monoclinic (P21/c) HfO2 with Yb on 6.25% of the cation sites and compensating vacancies on 1.56% of the O sites, stress-free, one quasi-random Hf30Yb2O63 cell / r²SCAN (remark: not checked against measurements) / shortest edge of the pseudocubic cell 5.132 Å / middle edge of the pseudocubic cell 5.193 Å / longest edge of the pseudocubic cell 5.304 Å
P21/c ZrO2 with 6.25% of the cations replaced by Si, clamped to the polar phase's (001) plane at -2% biaxial strain, in its own lowest orientation, one quasi-random Zr30Si2O64 cell / DFT-LDA (remark: not checked against measurements; the monoclinic phase is strongly distorted) / shortest edge of the pseudocubic cell 4.904 Å / middle edge of the pseudocubic cell 5.132 Å / longest edge of the pseudocubic cell 5.360 Å
antipolar orthorhombic Hf0.5Zr0.5O2 (space group Pbca) in which gadolinium and gallium substitute for 3.12% and 3.12% of the cations, respectively, and 1.56% of the oxygen sites are left empty to compensate, stress-free, one quasi-random Hf15Zr15GdGaO63 cell / DFT-LDA (remark: not checked against measurements) / shortest edge of the pseudocubic cell 4.977 Å / middle edge of the pseudocubic cell 5.030 Å / longest edge of the pseudocubic cell 5.190 Å
tetragonal (P42/nmc) ZrO2:Dy with Dy at a cation-site fraction of 6.25% and compensating V_O at an O-site fraction of 1.56%, stress-free, one quasi-random Zr30Dy2O63 cell / DFT-LDA (remark: not checked against measurements) / shortest edge of the pseudocubic cell 5.046 Å / middle edge of the pseudocubic cell 5.056 Å / longest edge of the pseudocubic cell 5.097 Å
monoclinic (P21/c) Hf0.5Zr0.5O2 with Ce on 6.25% of the cation sites, clamped to the polar phase's (111) plane at +1% biaxial strain, in its own lowest orientation, one quasi-random Hf15Zr15Ce2O64 cell / r²SCAN (remark: not checked against measurements) / shortest edge of the pseudocubic cell 4.976 Å / middle edge of the pseudocubic cell 5.126 Å / longest edge of the pseudocubic cell 5.332 Å
P42/nmc HfO2 containing 6.25 cation% Al, compensating O vacancies on 1.56% and further uncompensated O vacancies on 3.12% of the O sites, stress-free, one quasi-random Hf30Al2O61 cell / HSE (remark: not checked against measurements; the tetragonal cell is distorted, and is tetragonal only on average) / shortest edge of the pseudocubic cell 5.049 Å / middle edge of the pseudocubic cell 5.052 Å / longest edge of the pseudocubic cell 5.163 Å
non-polar orthorhombic (Pbcn) HfO2 with N on 6.25% of the anion sites and compensating vacancies on 3.12% of the O sites, stress-free, Hf32O58N4 cell / GGA-PBEsol (remark: not checked against measurements) / shortest edge of the pseudocubic cell 4.972 Å / middle edge of the pseudocubic cell 5.189 Å / longest edge of the pseudocubic cell 5.613 Å
antipolar Pbca phase of HfO2 with 3.12% Ti substitution on the cation sublattice, stress-free, one quasi-random Hf31TiO64 cell / DFT-LDA (remark: not checked against measurements) / shortest edge of the pseudocubic cell 4.939 Å / middle edge of the pseudocubic cell 4.994 Å / longest edge of the pseudocubic cell 5.169 Å
P21/c Hf0.5Zr0.5O2 with 3.12% of the cations replaced by Ba, charge-balanced by O vacancies at 1.56% site concentration, clamped to the polar phase's (001) plane at -2% biaxial strain, in its own lowest orientation, one quasi-random Zr16Hf15BaO63 cell / r2SCAN+rVV10 (remark: not checked against measurements) / shortest edge of the pseudocubic cell 4.942 Å / middle edge of the pseudocubic cell 5.167 Å / longest edge of the pseudocubic cell 5.353 Å
monoclinic (P21/c) HfO2 with Al on 12.5% of the cation sites and compensating vacancies on 3.12% of the O sites, with the dopants filling adjacent cation planes in turn, normal to the polar phase's a axis, stress-free, Hf28Al4O62 cell / r²SCAN (remark: not checked against measurements) / shortest edge of the pseudocubic cell 5.103 Å / middle edge of the pseudocubic cell 5.120 Å / longest edge of the pseudocubic cell 5.247 Å
tetragonal (P42/nmc) HfO2 with La on 12.5% of the cation sites and compensating vacancies on 3.12% of the O sites, clamped to the polar phase's (111) plane at 0% biaxial strain, in its own lowest orientation, one quasi-random Hf28La4O62 cell / GGA-PBEsol (remark: not checked against measurements; the tetragonal cell is distorted, and is tetragonal only on average; nearer to cubic than to tetragonal) / shortest edge of the pseudocubic cell 5.128 Å / middle edge of the pseudocubic cell 5.149 Å / longest edge of the pseudocubic cell 5.176 Å
tetragonal (P42/nmc) HfO2:Sr with Sr at a cation-site fraction of 6.25% and compensating V_O at an O-site fraction of 3.12%, clamped to the polar phase's (111) plane at +2% biaxial strain, in its own lowest orientation, one quasi-random Hf30Sr2O62 cell / r2SCAN+rVV10 (remark: not checked against measurements; the tetragonal cell is distorted, and is tetragonal only on average) / shortest edge of the pseudocubic cell 5.112 Å / middle edge of the pseudocubic cell 5.114 Å / longest edge of the pseudocubic cell 5.218 Å
P21/c HfO2 with 6.25% of the cations replaced by Ti, clamped to the polar phase's (001) plane at -1% biaxial strain, in its own lowest orientation, one quasi-random Hf30Ti2O64 cell / GGA-PBEsol (remark: not checked against measurements) / shortest edge of the pseudocubic cell 4.949 Å / middle edge of the pseudocubic cell 5.167 Å / longest edge of the pseudocubic cell 5.285 Å
tetragonal (P42/nmc) Hf0.5Zr0.5O2:Sc with Sc at a cation-site fraction of 6.25% and compensating V_O at an O-site fraction of 1.56%, clamped to the polar phase's (111) plane at -1% biaxial strain, in its own lowest orientation, one quasi-random Hf15Zr15Sc2O63 cell / DFT-LDA (remark: not checked against measurements) / shortest edge of the pseudocubic cell 5.000 Å / middle edge of the pseudocubic cell 5.004 Å / longest edge of the pseudocubic cell 5.092 Å
monoclinic (P21/c) HfO2 with Al on 6.25% of the cation sites, Y on 6.25% of the cation sites and compensating vacancies on 3.12% of the O sites, stress-free, one quasi-random Hf28Al2Y2O62 cell / DFT-LDA (remark: not checked against measurements) / shortest edge of the pseudocubic cell 5.080 Å / middle edge of the pseudocubic cell 5.125 Å / longest edge of the pseudocubic cell 5.217 Å
Ge-doped polar orthorhombic Hf0.5Zr0.5O2 (Pca2₁) with Ge on 6.25% of cation sites, clamped to the polar phase's (001) plane at +2% biaxial strain, in its own lowest orientation, one quasi-random Hf15Zr15Ge2O64 cell / r2SCAN+rVV10 (remark: not checked against measurements) / shortest edge of the pseudocubic cell 4.967 Å / middle edge of the pseudocubic cell 5.118 Å / longest edge of the pseudocubic cell 5.383 Å
P21/c ZrO2 with 18.8% of the cations replaced by Nd, charge-balanced by O vacancies at 4.69% site concentration, stress-free, one quasi-random Zr26Nd6O61 cell / GGA-PBEsol (remark: not checked against measurements) / shortest edge of the pseudocubic cell 5.218 Å / middle edge of the pseudocubic cell 5.262 Å / longest edge of the pseudocubic cell 5.340 Å
P21/c Hf0.5Zr0.5O2 with 9.38% of the cations replaced by Cd, charge-balanced by O vacancies at 4.69% site concentration, stress-free, one quasi-random Zr15Hf14Cd3O61 cell / DFT-LDA (remark: not checked against measurements) / shortest edge of the pseudocubic cell 5.104 Å / middle edge of the pseudocubic cell 5.129 Å / longest edge of the pseudocubic cell 5.251 Å
polar o-ZrO2 with 6.25% of the cations replaced by Al and 1.56% of the O sites left vacant as compensation, clamped to the polar phase's (111) plane at +1% biaxial strain, in its own lowest orientation, one quasi-random Zr30Al2O63 cell / r2SCAN+rVV10 (remark: not checked against measurements) / shortest edge of the pseudocubic cell 5.057 Å / middle edge of the pseudocubic cell 5.074 Å / longest edge of the pseudocubic cell 5.287 Å
P42/nmc Hf0.5Zr0.5O2 containing 6.25 cation% Al, compensating O vacancies on 1.56% and further uncompensated O vacancies on 3.12% of the O sites, stress-free, one quasi-random Hf15Zr15Al2O61 cell / r2SCAN+rVV10 (remark: not checked against measurements) / shortest edge of the pseudocubic cell 5.038 Å / middle edge of the pseudocubic cell 5.043 Å / longest edge of the pseudocubic cell 5.165 Å
P21/c ZrO2 with 3.12% of the cations replaced by Ba, charge-balanced by O vacancies at 1.56% site concentration, clamped to the polar phase's (001) plane at +2% biaxial strain, in its own lowest orientation, one quasi-random Zr31BaO63 cell / r2SCAN+rVV10 (remark: not checked against measurements) / shortest edge of the pseudocubic cell 5.164 Å / middle edge of the pseudocubic cell 5.167 Å / longest edge of the pseudocubic cell 5.397 Å
monoclinic (P21/c) Hf0.5Zr0.5O2 with Ga on 12.5% of the cation sites and compensating vacancies on 3.12% of the O sites, stress-free, one quasi-random Hf14Zr14Ga4O62 cell / r²SCAN (remark: not checked against measurements) / shortest edge of the pseudocubic cell 5.115 Å / middle edge of the pseudocubic cell 5.156 Å / longest edge of the pseudocubic cell 5.307 Å
HfO2 (Pbcn, SG 60), clamped to the polar phase's (011) plane at +2% biaxial strain, in its own lowest orientation / DFT-LDA (remark: not checked against measurements) / shortest edge of the pseudocubic cell 4.801 Å / middle edge of the pseudocubic cell 5.286 Å / longest edge of the pseudocubic cell 5.554 Å
Pbca ZrO2 doped with 3.12% Sn on the cation sublattice plus 3.12% uncompensated vacancies on the O sublattice, stress-free, one quasi-random Zr31SnO62 cell / GGA-PBEsol (remark: not checked against measurements) / shortest edge of the pseudocubic cell 5.003 Å / middle edge of the pseudocubic cell 5.089 Å / longest edge of the pseudocubic cell 5.253 Å